Calculated properties

Q: What does LDA give for monoclinic PdPt$_7$Se$_8$ (Pm) (remark: doubtful: it includes the strain energy of another functional's geometry)?
A: The energy of mixing ΔE$_{mix}$ (reference states: PdSe and PtSe, both in space group P42/m) is -0.716 meV atom⁻¹.

Task: estimate the PBEsol result for triclinic Pd$_5$Pt$_3$Se$_8$ (P1).
Answer: energy of mixing ΔE$_{mix}$ (reference states: PdSe and PtSe, both in space group P42/m) -1.905 meV atom⁻¹